Calculated properties

trigonal NbSi7C8 (space group P3m1) was studied in r2SCAN, where its theoretical density equals 3.705 g/cm^3, its average nearest-neighbor distance equals 1.901 angstrom, its a-axis length equals 3.105 angstrom, its cell parameter along the c axis equals 20.70 angstrom and its mean distance between the niobium site and the 4 closest atoms equals 2.071 angstrom.